According to DFT-LDA, C4GeSi4Sn (space group P3m1, trigonal) (at 4 GPa) has a calculated band gap of 0.00 eV.

At the HSE06@PBE level, ordered Ge0.25Si0.75O2 (space group C2, monoclinic) (-1% biaxial strain in the (001) plane) shows a calculated band gap of 6.85 eV.

At the PBE+rVV10L level, bcc antimony shows a calculated band gap of 0.00 eV. Experimentally, Sb (amorphous) has a band gap of 0.1 eV.

According to DFT-LDA, ordered Sc0.5Ga0.5N (space group P-3m1, trigonal) has a calculated band gap of 0.41 eV.

According to HSE, ordered SnS0.5Se1.5 (space group P-3m1, trigonal) has a calculated band gap of 0.00 eV.

At the HSE06@PBE level, ordered Ge0.5Si0.5O2 (space group Cmmm, orthorhombic) (+2% uniaxial strain along [001]) shows a calculated band gap of 4.68 eV.

According to HSE06@PBE, a 2D sheet of BiSbSe3 (-1% uniaxial strain along a shortest lattice vector) has a calculated band gap of 1.13 eV.

According to GFN1-xTB (tight binding), ordered Sn0.1Si0.9 (space group I-4, tetragonal) (on the lattice of GeSi9) has a calculated band gap of 0.40 eV.

At the LAK level, Al2GaInN4 (space group P3m1, trigonal) shows a calculated band gap of 2.00 eV.

At the rev-vdW-DF2 level, copper gallium oxide (space group Cmc2_1, orthorhombic) (-0.8% uniaxial strain along [001]) shows a calculated band gap of 0.00 eV. When unstrained CuGaO2 (delafossite) is measured, the optical gap is 3.6 eV (direct absorption edge).

According to GGA-PBEsol, HfO6PbRuSn (space group F-43m, cubic) has a calculated band gap of 0.00 eV.

At the PW91 level, LiNa2S3 (space group Amm2, orthorhombic) shows a calculated band gap of 0.60 eV.